Calculated properties

compound & space group & system & theory & substitutional energy [eV] \\
\hline
ScHfPd6 & P4/mmm & Ni substituting for Pd (next to 4 Hf and 8 Pd), 1 in 24 & hybrid DFT (HSE06) & 0.9 \\